Simulation summary

## gas-phase reaction P(OH)2 → P(OH) + OH
a collision-limit estimate on ωB97M(2)//PBE0-D3(BJ) results
remark: not checked against measurements
log10 of an upper bound on the high-pressure rate constant in s⁻¹ at 200 °C: -27.0
log10 of an upper bound on the high-pressure rate constant in s⁻¹ at 300 °C: -19.4
log10 of an upper bound on the high-pressure rate constant in s⁻¹ at 400 °C: -14.0

## ordered Sc₀.₁₂₅Al₀.₈₇₅N (space group Cm), ruthenium at the scandium position, ordered alloy, chemical potentials referenced to the elemental phases
rev-vdW-DF2 with HSE06 band edges results
remark: not checked against measurements
formation energy with the Fermi level at midgap: 6.08 eV
favored charge state for the Fermi level at the gap center: 1 e

## polar orthorhombic (Pca21) ZrO2 with Ti on 6.25% of the cation sites, (111) film at -3% biaxial strain, one quasi-random Zr30Ti2O64 cell, lowest unconstrained path found for polarization reversal in 32 formula units
PBEsol results
remark: not checked against measurements; the path passes a structure below both polar states
switching barrier Eb: 12.6 meV per formula unit

## SiF2I adsorbed on Si-terminated Mo3Si(110)
RPBE//rev-vdW-DF2 results
remark: the same calculation in rev-vdW-DF2 missed its lab check
formation energy with HF(g), SiH₄(g), HI(g) and H₂(g) as reference species: -3.59 eV